Calculated properties

We ran DD-r2SCAN on the (v_N–Hf_Al) defect complex in w-AlN (in its lowest form at each charge) (remark: not checked against measurements) and found that its (+1/0) CTL above the VBM is 3.82 eV, its pressure coefficient of the (+1/0) transition level relative to the valence band maximum is 3 meV/GPa and its d[E_C − ε(+1/0)]/dP is 41 meV/GPa.

We ran r2SCAN with HSE06 band edges on Zn_i in ordered In0.5Al0.5P (P-4m2, #115) (remark: a lower state may be missing) and found that its (+2/+1) CTL above the VBM is 1.54 eV, its (+2/+1) CTL below the CBM is 0.73 eV, its (+1/0) CTL above the VBM is 1.83 eV and its (+1/0) CTL below the CBM is 0.44 eV.

We ran HSE on the (O_i–Ga_In) defect complex in c-In2O3 (in its lowest form at each charge) (remark: not checked against measurements) and found that its (+2/+1) CTL above the VBM is 0.70 eV, its pressure coefficient of the (+2/+1) transition level relative to the valence band maximum is -32 meV/GPa and its d[E_C − ε(+2/+1)]/dP is 69 meV/GPa.

We ran DD-r2SCAN on Cl_O in m-ZrO2 (on the O site with 3 Zr neighbours at a mean 2.09 Å, net spin 0 μB at charge +1 and 1 μB at charge 0) and found that its (+1/0) CTL above the VBM is 5.31 eV and its (+1/0) CTL below the CBM is 0.70 eV.

We ran r2SCAN with HSE06 band edges on Mn_i in hafnon (HfSiO4) (remark: a lower state may be missing; less sure for a partly filled d or f shell; a charge may not be stable; the host's gap may be too narrow) and found that its (+1/0) CTL above the VBM is 5.57 eV, its (+1/0) CTL below the CBM is 1.68 eV, its (0/-1) CTL above the VBM is 5.75 eV, its (0/-1) CTL below the CBM is 1.49 eV, its (-1/-2) CTL above the VBM is 5.95 eV and its (-1/-2) CTL below the CBM is 1.29 eV.

When interstitial Li in zinc-blende GaSb (F-43m) is calculated with DD-RSH-CAM + a hydrogenic model with r2SCAN's band mass (remark: an unsure finite-size correction; a lower state may be missing; spin-orbit coupling matters here, and is left out; this method missed its lab check), the (+1/0) CTL above the VBM is 1.01 eV and the (+1/0) CTL below the CBM is 0.00 eV.

We ran r2SCAN+rVV10 on r2SCAN geometries on one Y interstitial in porous carbon-doped oxide (SiCOH) with a methyl-to-Si ratio of 2/3 (mean over cells' lowest sites) (remark: not checked against measurements; the glass is a bond-switching model) and found that its (+2/+1) CTL above the VBM is 1.14 eV and its (+1/0) CTL above the VBM is 4.82 eV.

When the (v_O–Ge_Al) defect complex in sapphire (Al2O3) (net spin 0 μB at charge -1 and 1 μB at charge -2) is calculated with HSE, the (-1/-2) CTL above the VBM is 6.64 eV and the (-1/-2) CTL below the CBM is 1.47 eV.